Computed values

| crystal | symmetry | functional | Au NQCC (absolute value) [MHz] | highest nuclear quadrupole resonance frequency of gold [MHz] |
|---|---|---|---|---|
| Cu-Au-In compound Cu₂AuIn₄ | R3̄m | r²SCAN | 311 | 155 |